Crystal  Space group  Functional  Intrinsic σ/τ at 300 K [×10¹⁸ per Ω m s]  Intrinsic σ/τ at 600 K [×10¹⁸ per Ω m s]  Intrinsic σ/τ at 900 K [×10¹⁸ per Ω m s]
Ge3La2Zn6  P-62m  HSE06+SOC  48  50  56